First-principles data

Q: What does r2SCAN on HSE06 geometries give for Ga on Mg's site next to Li on Mg's site in MgO in Fm-3m (charge +1, spin 1/2, about Cs symmetry, nucleus: O with 5 Mg at 2.14 to 2.22 Å and 1 Li at 2.31 Å, with the most spin) (remark: HSE06, which gave the structure, may spread the hole too far)?
A: The ¹⁷O nuclear quadrupole coupling e²Qq/h is -8.46 MHz and the Voronoi atomic spin population ρ is 0.445 electrons.

Q: What does r2SCAN on HSE06 geometries give for the V_O-Ge_Zr complex in monoclinic zirconium(IV) oxide in P21/c (charge -1, spin 1/2, on the O site with 3 Zr at a mean 2.09 Å, about C1 symmetry, nucleus: O with 3 Zr at 2.06 to 2.16 Å, 2.76 Å from the atom with the most spin)?
A: The ¹⁷O nuclear quadrupole coupling e²Qq/h is -1.01 MHz and the Voronoi atomic spin population ρ is 0.017 electrons.

Task: estimate the PBEsol on HSE06 geometries result for the Y_Hf-F_O complex in tetragonal HfSiO4 (hafnium(IV) silicate) in I41/amd (charge +1, spin 1/2, about Cs symmetry, nucleus: O with 1 Si at 1.60 Å and 2 Hf at 2.14 to 2.30 Å, 2.66 Å from the atom with the most spin, mean of 2 alike) (remark: the sign means little, as η is near 1).
Answer: ¹⁷O nuclear quadrupole coupling e²Qq/h -2.00 MHz

Q: What does r2SCAN on HSE06 geometries give for the Hf_Al-Ca_Al complex in corundum (aluminum(III) oxide) (charge +1, spin 1/2, about C1 symmetry, nucleus: O with 4 Al at 1.87 to 2.18 Å and 1 O at 2.12 Å, with the most spin)?
A: The ¹⁷O nuclear quadrupole coupling e²Qq/h is -7.18 MHz and the Voronoi atomic spin population ρ is 0.441 electrons.

Task: estimate the r2SCAN on HSE06 geometries result for the Zr_Hf-S_O complex in monoclinic hafnium(IV) oxide (charge +1, spin 1/2, on the O site with 3 Hf at a mean 2.08 Å, about C1 symmetry, nucleus: O with 3 Hf at 2.16 to 2.27 Å and 1 Zr at 2.23 Å, 2.82 Å from the atom with the most spin) (remark: this charge is never the stable one).
Answer: ¹⁷O nuclear quadrupole coupling e²Qq/h -0.54 MHz and Voronoi atomic spin population ρ 0.054 electrons

Q: What does r2SCAN on HSE06 geometries give for the W_Sn defect in rutile tin(IV) oxide (charge +1, spin 1/2, about D2h symmetry, nucleus: O with 3 Sn at 2.06 Å, 3.61 Å from the atom with the most spin, mean of 4 alike) (remark: sensitive to the k-mesh)?
A: The ¹⁷O nuclear quadrupole coupling e²Qq/h is 6.47 MHz and the Voronoi atomic spin population ρ is 0.001 electrons.

Q: What does r2SCAN on HSE06 geometries give for the Cr_La defect in hexagonal lanthanum sesquioxide (charge 0, spin 3/2, about Cs symmetry, nucleus: O with 1 Cr at 1.86 Å and 3 La at 2.37 to 2.39 Å, 1.86 Å from the atom with the most spin)?
A: The ¹⁷O nuclear quadrupole coupling e²Qq/h is -3.49 MHz and the Voronoi atomic spin population ρ is 0.045 electrons.

Task: estimate the r2SCAN on HSE06 geometries result for the Y_Ge defect in rutile germanium(IV) oxide (charge +1, spin 1, about C2v symmetry, nucleus: O with 3 Ge at 1.87 to 1.92 Å, 2.55 Å from the atom with the most spin, mean of 4 alike).
Answer: ¹⁷O nuclear quadrupole coupling e²Qq/h 7.03 MHz and Voronoi atomic spin population ρ 0.044 electrons

Task: estimate the r2SCAN on HSE06 geometries result for the Li_i-Zr_Si complex in quartz (silicon(IV) oxide) in P3221 (charge 0, spin 1/2, about C2 symmetry, nucleus: O with 2 Si at 1.61 Å, 3.39 Å from the atom with the most spin, mean of 2 alike).
Answer: ¹⁷O nuclear quadrupole coupling e²Qq/h -5.27 MHz and Voronoi atomic spin population ρ 0.031 electrons

Q: What does DD-PBE0 on HSE06 geometries give for the H_i-V_O complex in tetragonal ZrSiO4 (zirconium(IV) silicate) in I41/amd (charge 0, spin 1/2, about Cs symmetry, nucleus: O with 1 Si at 1.62 Å and 2 Zr at 2.12 to 2.25 Å, 4.42 Å from the atom with the most spin, mean of 2 alike) (remark: this charge is never the stable one; the sign means little, as η is near 1)?
A: The ¹⁷O nuclear quadrupole coupling e²Qq/h is 2.49 MHz.

Q: What does r2SCAN on HSE06 geometries give for the H_i-Ag_Zn complex in ZnO (zinc monoxide) (charge +1, spin 1/2, about Cs symmetry, nucleus: O with 4 Zn at 1.99 to 2.00 Å, 2.99 Å from the atom with the most spin) (remark: sensitive to the k-mesh)?
A: The ¹⁷O nuclear quadrupole coupling e²Qq/h is -0.68 MHz and the Voronoi atomic spin population ρ is 0.009 electrons.

Task: estimate the r2SCAN on HSE06 geometries result for the Sr_Hf-Si_Hf complex in ordered Hf0.5Zr0.5O2 in Pc (polar orthorhombic phase, Hf and Zr in alternate (001) planes, charge -1, spin 1/2, about C1 symmetry, nucleus: O with 1 O at 2.07 Å, 1 Hf at 2.14 Å and 2 Zr at 2.15 to 2.27 Å, with the most spin) (remark: this charge is never the stable one).
Answer: ¹⁷O nuclear quadrupole coupling e²Qq/h -8.93 MHz and Voronoi atomic spin population ρ 0.563 electrons

Task: estimate the r2SCAN on HSE06 geometries result for the O_C-C_Si complex in zinc-blende carborundum (3C polytype, charge +1, spin 1/2, about C3v symmetry, nucleus: O with 3 Si at 1.84 Å, part of the defect, 2.77 Å from the atom with the most spin).
Answer: ¹⁷O nuclear quadrupole coupling e²Qq/h 6.65 MHz and Voronoi atomic spin population ρ 0.015 electrons

Task: estimate the DD-PBE0 on HSE06 geometries result for the V_O defect in rutile titanium(IV) oxide in P42/mnm (charge 0, spin 1, about C1 symmetry, nucleus: O with 3 Ti at 1.87 to 2.00 Å, 9.32 Å from the atom with the most spin) (remark: the sign means little, as η is near 1).
Answer: ¹⁷O nuclear quadrupole coupling e²Qq/h -1.23 MHz

Task: estimate the r2SCAN on HSE06 geometries result for the Re_Ti defect in tetragonal strontium titanium trioxide (charge 0, spin 3/2, about C4h symmetry, nucleus: O with 2 Ti at 1.93 to 1.98 Å and 3 Sr at 2.75 to 2.76 Å, 4.38 Å from the atom with the most spin, mean of 24 alike) (remark: some of the distortion may be the host's own).
Answer: ¹⁷O nuclear quadrupole coupling e²Qq/h -0.89 MHz and Voronoi atomic spin population ρ 0.003 electrons

Task: estimate the r2SCAN on HSE06 geometries result for the V_Y-Si_Y complex in C-type yttrium sesquioxide (charge -1, spin 1/2, on the Y site with 6 O at a mean 2.28 Å and the Y site with 6 O at a mean 2.28 Å, about C1 symmetry, nucleus: O with 2 Y at 2.19 to 2.21 Å, with the most spin) (remark: this charge is never the stable one).
Answer: ¹⁷O nuclear quadrupole coupling e²Qq/h -15.2 MHz and Voronoi atomic spin population ρ 0.853 electrons